First-principles data

crystal  symmetry  system  functional  remark  result
Zr2TaSnSe8  -  neutral Sn-on-Se antisite (site 7 of 8) in a sheet, 36-atom cell, from the pure elements  PET-OMAD-S (machine-learned potential)  -  formation enthalpy 1.26 eV
RbAgC<sub>2</sub>  P4/mmm, tetragonal  Sr dopant on a Rb site, substitution level 1/8  HSE06  doubtful: it includes the strain energy of another functional's geometry  energy of substitution -0.21 eV
Cd4HgS4Se  Cm  -  Stillinger-Weber (force field)  -  G<sub>VRH</sub> 35.52 GPa; Young's modulus (Voigt–Reuss–Hill average) 89.10 GPa; Poisson's ratio (Voigt–Reuss–Hill average) 0.254; polycrystalline longitudinal sound velocity 4.389 km/s; S-wave velocity of the polycrystalline material 2.520 km/s; Debye temperature from elastic wave velocities 283.3 K
Mg<sub>4</sub>Se<sub>2</sub>I<sub>3</sub>Br  Cm, monoclinic  -  rVV10  -  enthalpy of formation -1.38 eV atom⁻¹